OFR2 gives a neutral vacant Nb site (Va_{Nb}) (site 3 of 5) in orthorhombic Nb₁₂Al₃Sn (Pmmm) (32-atom host supercell, chemical potentials taken from the elemental phases) (remark: doubtful: it includes the strain energy of another functional's geometry) a ΔEf of 2.48 eV.
r²SCAN predicts that a neutral As vacancy (site 1 of 3) in In6PAs5 (R3) (24-atom cell, from the pure elements) has a ΔEf of 2.89 eV.
r2SCAN+D3(BJ)-ATM+SOC gives neutral Ti on the Hf site (Ti_{Hf}) in rhombohedral HfZrTi₃N₅ (R3m) (40-atom host supercell, chemical potentials taken from the elemental phases) (remark: doubtful: it includes the strain energy of another functional's geometry) a ΔEf of -0.12 eV.
PBEsol predicts that a neutral vacant Sn site (Va_{Sn}) (13-fold site) in monoclinic Ca₂Au₃Sn₂ (C2/m) (42-atom host supercell, chemical potentials taken from the elemental phases) (remark: doubtful) has a ΔEf of 1.64 eV.
r²SCAN predicts that a neutral vacant Ga site (Va_{Ga}) (next to 3 Se and 1 Te) in monoclinic Cu₃Ga₃Se₂Te₄ (Cc) (24-atom host supercell, chemical potentials taken from the elemental phases) has a ΔEf of 2.16 eV.
optPBE-vdW gives a neutral vacant Cd site (Va_{Cd}) (site 1 of 2) in rhombohedral Cd₂Zn₅S₇ (R3m) (42-atom host supercell, chemical potentials taken from the elemental phases) (remark: doubtful: it includes the strain energy of another functional's geometry) a ΔEf of 2.99 eV.
r²SCAN gives a neutral vacant Al site (Va_{Al}) (site 1 of 2) in tetragonal VFe₄Al₃ (P4/mmm) (32-atom host supercell, chemical potentials taken from the elemental phases) (remark: doubtful) a ΔEf of 1.92 eV.
r²SCAN gives a neutral vacant P site (Va_{P}) in monoclinic Y₄AsPSe₂ (P2/m) (32-atom host supercell, chemical potentials taken from the elemental phases) a ΔEf of 4.61 eV.
PBEsol predicts that neutral Mn on the Co site (Mn_{Co}) in cubic TiMnCoSn (F4̄3m) (32-atom host supercell, chemical potentials taken from the elemental phases) has a ΔEf of 0.47 eV.
LDA gives a neutral Sb interstitial in Ca3Bi2Sb (P-31m) (36-atom cell, from the pure elements) (remark: doubtful: it includes the strain energy of another functional's geometry) a ΔEf of 0.42 eV.
PBEsol predicts that a neutral interstitial O atom (Oᵢ) in trigonal ScHf₃N₂ (P3̄m1) (36-atom host supercell, chemical potentials taken from the elemental phases) has a ΔEf of -5.25 eV.
PET-OMat-S (machine-learned potential) gives a neutral O vacancy (site 5 of 5) in Cu8O7 (I-4m2) (30-atom cell, Cu-rich) a ΔEf of 0.54 eV.